Computed values

With r2SCAN+U, we obtain for Ba4Y2Cu5FeO14 in Cmmm a volume scaling exponent of the magnetic moment of 0.22 and a modulus of hydrostatic compression of 117 GPa.
With r2SCAN, we obtain for orthorhombic Nb-Mn-Ru compound Nb₃MnRu₄ in Pmmm a cell volume per atom of 15.3 Å^3/atom.
Calculations on monoclinic copper rhodium selenide (CuRhSe₄) in C2/m with r2SCAN yield a real permittivity ε′ at 633 nm of -5.1 and an optical dielectric constant (imaginary part, 633 nm) of 25.
Calculations on hexagonal chromium tantalum sulfide (CrTa₄S₈) in P6₃/mmc with r2SCAN yield a Cr spin moment magnitude (with SOC) of 2.75 μ_B.
With r2SCAN+rVV10, we obtain for monoclinic calcium thulium antimonide (Ca₃TmSb₃) in Cc an E_f of -1.27 eV atom⁻¹.
With r2SCAN, we obtain for LaCoIrP2 in I-4m2 a Fermi-level density of states g(E_F) in the presence of SOC of 0.55 per eV per atom and a cohesive energy with SOC of 5.34 eV atom⁻¹.
Calculations on Mg2MoPt9 in P4/mmm with r2SCAN yield a ⟨q_Bader⟩(Mg) of 1.66 e, a ⟨q_Bader⟩(Mo) of 1.30 e and a ⟨q_Bader⟩(Pt) of -0.51 e.
Calculations on trigonal S in P3₂21 with r2SCAN+rVV10 yield a shear modulus of 11.0 GPa, a Young's modulus of elasticity of 27.6 GPa, a Poisson ratio (ν) of 0.25, a mass density of 2.24 g/cc, a modulus of hydrostatic compression of 12.9 GPa and a universal anisotropy index (5G_V/G_R + K_V/K_R − 6) of 7.4. In experiments on S (Fddd), the Young's modulus is 19.5 GPa. In experiments on S (amorphous, glassy), the Poisson's ratio is 0.379 (273 K). In experiments on S (orthorhombic, Fddd), the shear modulus is 5.3 GPa (single crystal, 298 K, isotropic aggregate value) and the bulk modulus is 7.7 GPa. In experiments on S (rhombic α, Fddd), the density is 2.07 g/cm³ (293 K).